At the DFT (r2SCAN) level, Σ3 (112)[1-10] symmetric tilt grain boundary of CsCl-structured NiAl with substitutional Mn on Al sites (solute coverage 1.24 atoms/nm²) (remark: not checked against measurements) shows a segregation energy from the same sort of site in bulk NiAl (negative if bound) (most stable site) of -0.15 eV.